First-principles data

- diamond-cubic Ge (space group #227), substitutional indium next to hydrogen in an interstitial position (In_Ge–H_i), at the measured lattice, charge 0, atom: Ge with 1 H at 1.57 Å and 3 Ge at 2.43 Å, 1.6 Å from the defect: r²SCAN ground-state partial charge on germanium from Bader analysis 0.22 e, Δq_Bader(Ge) relative to the pristine bulk 0.22 e
- Mo2C (space group #60), substitutional germanium impurity at the carbon site (Ge_C): r²SCAN Ge Bader charge -0.76 e, atomic magnetic moment of germanium 0 Bohr magnetons, relaxation volume ΔV_rel 14.7 Å3, nearest Ge–Mo separation 2.35 angstrom, nearest Ge–C separation 3.05 angstrom
- Ge atom inserted into amorphous Cu50Zr50, relaxed from the largest voids, mean over sites: r²SCAN (remark: a learned potential made the glass) QTAIM charge of Ge at the saddle point of the hop with the smallest migration barrier -1.26 e, Bader atomic volume of Ge at the saddle point of the lowest-barrier jump 21.2 Å3, local moment on the Ge atom at the top of the lowest migration barrier 0 Bohr magnetons, distance between Ge and the closest neighboring atom at the saddle point of the lowest-barrier jump 2.42 angstrom
- corundum (Al2O3), substitutional germanium impurity at the aluminum site next to a substitutional zirconium impurity at the aluminum site (Ge_Al–Zr_Al), charge 0, atom: Ge with 3 O at 1.87 Å, part of the defect: r²SCAN ground-state partial charge on germanium from Bader analysis 1.48 e
- wurtzite GaN (space group #186), substitutional germanium impurity at the gallium site next to a substitutional scandium impurity at the gallium site (Ge_Ga–Sc_Ga), charge +1, atom: Ge with 4 N at 1.86 to 1.89 Å, part of the defect: r²SCAN ground-state partial charge on germanium from Bader analysis 2.03 e
- AlTi2N (space group #194), substitutional germanium impurity at the titanium site (Ge_Ti): r²SCAN Ge Bader charge -1.55 e, atomic magnetic moment of germanium 0 Bohr magnetons, relaxation volume ΔV_rel 4.2 Å3, nearest Ge–Al separation 2.50 angstrom, nearest Ge–N separation 2.81 angstrom, nearest Ge–Ti separation 3.04 angstrom
- Mo3Si (space group #223), germanium in an interstitial position (Ge_i): r²SCAN Ge Bader charge -1.15 e, atomic magnetic moment of germanium 0 Bohr magnetons, relaxation volume ΔV_rel 21.8 Å3, nearest Ge–Si separation 2.13 angstrom, nearest Ge–Mo separation 2.41 angstrom
- Ge atom inserted into amorphous In2O3, charge +4, mean over cells' lowest sites: r²SCAN (remark: a learned potential made the glass) net Bader charge of Ge 2.45 e, total spin moment of the cell 0.0 Bohr magnetons